First-principles data

With HSE06 hybrid DFT, we obtain for CuLuS2 (P3m1, #156) a computed band gap of 2.5 eV.
With r2SCAN+rVV10, we obtain for AgAs16In15 (I-43m, #217) a computed band gap of 0.0 eV.